DFT results

Task: estimate the ωB97M(2)//PBE0-D3(BJ) result for the gas-phase reaction AlBrCl2 → AlBrCl + Cl (remark: not checked against measurements).
Answer: heat of reaction, ΔH, at 298 K 476.7 kJ mol⁻¹

Q: What does harmonic transition-state theory on rev-vdW-DF2 give for the reaction MoO2Cl2* + Si* → MoO2Cl* + SiCl* on Si-terminated hexagonal MoSi2(10-11) (remark: this method missed its lab check on barriers)?
A: The log10 k<sub>fwd</sub> (s⁻¹ per site, unit coverages) at 200 °C is 2.8, the log10 k<sub>fwd</sub> (s⁻¹ per site, unit coverages) at 300 °C is 4.6, the log10 k<sub>fwd</sub> (s⁻¹ per site, unit coverages) at 400 °C is 5.8 and the log10 of the reverse reaction rate per site in s⁻¹ at unit coverages and 300 °C is 1.5.

Task: estimate the r2SCAN result for InP in F-43m, #216 ((111)[11-2] shear at a constant hydrostatic pressure of 8 GPa, other stress components relaxed, stress and strain relative to the hydrostatic state).
Answer: volumetric strain at a shear strain of 21% -1.6 %, volumetric strain at a shear strain of 24.5% -2.2 %, volumetric strain at a shear strain of 28% -2.9 %, volumetric strain at a shear strain of 31.5% -3.6 % and volumetric strain at a shear strain of 35% -4.5 %

Task: estimate the r²SCAN ΔSCF result for an O atom (neighbours Ga at 1.83 Å (which has 4 O), Zn at 1.95 Å (4 O), Zn at 1.95 Å (4 O)) in amorphous InGaZnO_x (In/Ga/Zn molar ratio 1/3/2) (non-defective cell, melt-quench realization 5) (remark: not checked against measurements; a learned potential made the glass).
Answer: O 1s core-level shift (CLS) from the mean O binding energy in the pristine film -0.35 eV

Q: What does transition-state theory on HSE06-D3(BJ)//r²SCAN+rVV10 give for the etch step CH3F(g) → CH3 (on 1 N) + F (on 1 Si) (CH3F breaking its C-F bond) on bare (0001) surface of β-Si<sub>3</sub>N<sub>4</sub> (cell area 1.50 nm²) (remark: not checked against measurements; a lower path may exist; the surface is metastable, as it has a lower form)?
A: The log10 of the reaction rate per free site in s⁻¹ from the gas phase at 1 Torr and 250 °C is 4.3, the log10 of the reaction rate per free site in s⁻¹ from the gas phase at 1 Torr and 600 °C is 3.6, the log10 k (k in s⁻¹, reaction from the adsorbed state, 25 °C) is -0.6, the log10 k (k in s⁻¹, reaction from the adsorbed state, 250 °C) is 5.0 and the log10 k (k in s⁻¹, reaction from the adsorbed state, 600 °C) is 8.1.

Task: estimate the r²SCAN+SOC + Boltzmann transport with a constant relaxation time result for CaCu5-type SrCu<sub>5</sub> in P6/mmm, #191 (r2SCAN-relaxed structure) (remark: the same calculation in r2SCAN missed its lab check on Hall coefficients for a constant mean free path; a component's sign depends on the scattering that is assumed).
Answer: ordinary low-field Hall coefficient R<sub>H</sub> for B ∥ a at 295 K (negative for electrons) 0.192 ×10⁻¹⁰ m³/C, low-field ordinary Hall coefficient R<sub>H</sub> at 295 K for B ∥ c -2.97 ×10⁻¹⁰ m³/C and ordinary R<sub>H</sub> at 295 K (low-field limit, directional average, negative if electron-like) -0.862 ×10⁻¹⁰ m³/C

Q: What does detailed balance with unit sticking on r²SCAN+rVV10//rev-vdW-DF2 give for CH<sub>2</sub>CHCCH on the (110) surface of molybdenum (remark: the same calculation in rev-vdW-DF2 missed its lab check on binding energies)?
A: The log10(k<sub>des</sub>/s⁻¹) at 200 °C is -37.8, the log10(k<sub>des</sub>/s⁻¹) at 300 °C is -27.9 and the log10(k<sub>des</sub>/s⁻¹) at 400 °C is -20.9.

Q: What does PBE0-D3(BJ)//ωB97X-D3(BJ) give for the gas-phase dissociation SiCl(NH2)3 → SiCl(NH2)2 + NH2 (remark: not checked against measurements)?
A: The bond dissociation energy D_0 is 4.56 eV.

Q: What does r²SCAN+SOC + Boltzmann transport with a constant mean free path give for Nb<sub>3</sub>B<sub>3</sub>C in Cmcm, #63 (r²SCAN meta-GGA geometry, axes labelled b, a, c from longest to shortest) (remark: the same calculation in r2SCAN missed its lab check; so anisotropic that a polycrystal's value can lie far from the mean)?
A: The ordinary low-field Hall coefficient R<sub>H</sub> for B ∥ a at 295 K (negative for electrons) is -5.32 ×10⁻¹⁰ m³/C, the ordinary low-field Hall coefficient R<sub>H</sub> for B ∥ b at 295 K (negative for electrons) is -1.40 ×10⁻¹⁰ m³/C, the low-field ordinary Hall coefficient R<sub>H</sub> at 295 K for B ∥ c is -5.24 ×10⁻¹⁰ m³/C and the ordinary R<sub>H</sub> at 295 K (low-field limit, directional average, negative if electron-like) is -3.99 ×10⁻¹⁰ m³/C.

Q: What does r2SCAN give for the O<sub>C</sub>–O<sub>C</sub> center in 4H-SiC (lowest formation energy configuration for each q) (remark: not checked against measurements)?
A: The lowest eigenvalue of the elastic dipole tensor in charge state 0 (positive for lattice expansion) is -6.7 eV, the P<sub>2</sub> (q = 0), elastic dipole tensor eigenvalue with P<sub>1</sub> ≤ P<sub>2</sub> ≤ P<sub>3</sub> (positive for expansion) is 4.9 eV and the largest principal value of the elastic dipole tensor in charge state 0 (positive for lattice expansion) is 16.0 eV.

Task: estimate the r2SCAN result for Ta in Im-3m (under a constant hydrostatic pressure of 8 GPa, in tension along [111], other stresses relaxed, stress and strain counted from the hydrostatic state).
Answer: ΔH at tensile strain ε = 12.5% 130.5 meV atom⁻¹, ΔH at tensile strain ε = 15% 174.2 meV atom⁻¹, ΔH at tensile strain ε = 17.5% 225.0 meV atom⁻¹ and ΔH at tensile strain ε = 20% 282.2 meV atom⁻¹

Q: What does r2SCAN give for an O atom (bonded to 2 In, 1 Ga and 1 Zn; 3.01 Å from the defect) at an O vacancy (charge 0; the missing O was bonded to 2 In and 1 Ga; nearest metals In at 1.7 Å, In at 2.1 Å, Ga at 2.4 Å, Ga at 3.1 Å and Ga at 3.4 Å) in InGaZnO<sub>4</sub> quenched into the amorphous state at 270 K ps⁻¹ (remark: not checked against measurements; a learned potential made the glass; the structure isn't a minimum in HSE06; with the core hole its sign may differ)?
A: The O 1s BE shift (initial state only) vs. mean O BE of the defect-free film is -0.22 eV and the initial-state O 1s core-level binding energy shift relative to the same atom in the defect-free structure is 0.10 eV.